Computed values

r2SCAN meta-GGA gives a (100)-oriented surface of intermetallic Cu8Al3 in C2/m (thickness t = 8.0 Å) (remark: doubtful) a DOS near EF (about ±0.2 eV) of 0.337 states/eV per atom. HSEsol gives a (111)-oriented surface of L12 PtNi3 (thickness t = 8.3 Å) a DOS near EF (about ±0.2 eV) of 0.354 states/eV per atom, a spin polarization P close to the Fermi level of 3.64 % and a largest local spin magnetic moment μ_spin of 1.141 μ_B. r2SCAN meta-GGA gives a Ga-on-Sb substitution (Ga_Sb) in La2Ni4SbAs3 in P-4m2 (1/4 substitution) a DOS near EF (about ±0.4 eV) of 0.540 states/eV per atom. BEEF-vdW predicts that a neutral N interstitial in Sr2TiTaO6 in Fm-3m (30-atom cell) has a DOS near EF (about ±0.4 eV) of 0.326 states/eV per atom.